Computed values

Q: What does r²SCAN ΔSCF on r²SCAN+rVV10 geometries give for a Cl atom (in Cl3Ge; bonded to Ge, and to Al of the surface) of reacted GeCl4 (split into Cl3Ge (on Al and O) and Cl (on Al)) on clean α-Al2O3(0001) (at a coverage of 0.73/nm²) (remark: its lab check passed, but had no case like this; other products may be lower)?
A: The Cl 2p3/2 core ionization energy (relative to the vacuum level of the surface with no adsorbate, calibrated using one experimental peak) is 205.74 eV.

Q: What does HSE06 ΔSCF on r²SCAN+rVV10 geometries give for a Cl atom (bonded to C of the surface) of reacted Cl2 (split into CH3Cl (with CH3 from the slab, with no bond to the surface) and Cl (on Si)) on (101)-oriented α-cristobalite SiO2 with 4.9 × 10¹⁴ surface Si-CH3 groups/cm² (at a coverage of 0.61/nm²) (remark: its lab check passed, but had no case like this; other products may be lower)?
A: The Cl 2p3/2 core ionization energy (relative to the vacuum level of the surface with no adsorbate, calibrated using one experimental peak) is 205.10 eV.